Simulation summary

Within r²SCAN on r²SCAN+rVV10 geometries, a surface Mo atom (bonded to 10 Mo, and to O and Si of the adsorbate; 0.1 Å above the adsorbate-free surface's top heavy atom) beside intact adsorbed Si(OEt)4 on bare Mo(110) (coverage 0.89 per nm²) (remark: partly dissociated, with a bond stretched by over 18%) is found to have a Bader charge of Mo (ground state) of 0.13 e and a Bader charge of Mo (with the core hole, counting its charge) of -0.32 e.